Simulation summary

## Y2Zr2O7 in Fd-3m
DFT (r2SCAN) results
electron mass in the lightest direction: 0.82 mₑ
electron mass in the heaviest direction: 0.82 mₑ
electrons' distance to the next band at their edge: 1.85 eV
electrons' least distance to the next band, among the states near their edge: 1.73 eV
distance from the electrons' edge to the other spin's: 0.00 eV
hole mass in the lightest direction: 1.53 mₑ